Within r²SCAN+D3(BJ), an ultrathin sheet of AlSCl [P3m1, #156] (N = 2 layers) (remark: doubtful) is found to have an IP of 8.2 eV. A (100) slab of Zn4BeS5 [I-4m2, #119] (slab thickness = 5.6 Å) was studied in PBEsol, where its IP equals 5.9 eV. A (11-20) slab of NaBC [P6_3/mmc, #194] (slab thickness = 8.4 Å) was studied in HSE06, where its IP equals 3.3 eV. A (11-20) slab of ZnRbP [P-6m2, #187] (slab thickness = 10.1 Å) was studied in r2SCAN, where its IP equals 3.5 eV. Within HSE12s, a (10-11) slab of hexagonal diamond Si [P6_3/mmc, #194] (H-terminated 13.2 Å slab) is found to have an IP of 4.9 eV. Within HSE06, a (110) slab of AgScFr2Cl6 [Fm-3m, #225] (slab thickness = 11.0 Å) is found to have an IP of 7.6 eV. Within optB86b-vdW, a (11-20) slab of ordered CaCuP0.5As0.5 [P-6m2, #187] (slab thickness = 6.1 Å) is found to have an IP of 4.3 eV. A (001) slab of BaTeO4 [P2_1/c, #14] (slab thickness = 6.8 Å) was studied in sX-LDA, where its IP equals 6.7 eV. A (100) slab of GaCd2AgO4 [I-42m, #121] (slab thickness = 12.8 Å) was studied in r²SCAN+D3(BJ), where its IP equals 6.8 eV. Within r2SCAN, a (100) slab of PdCs2Te2 [Immm, #71] (slab thickness = 4.1 Å) is found to have an IP of 3.5 eV. An ultrathin sheet of ThLi2Br6 [P-31m, #162] (1-layer-thick film) was studied in r²SCAN+rVV10+SOC, where its IP equals 7.8 eV. Within r²SCAN+D3(BJ), an ultrathin sheet of NbS2F2 [P-1, #2] (N = 2 layers) is found to have an IP of 5.7 eV.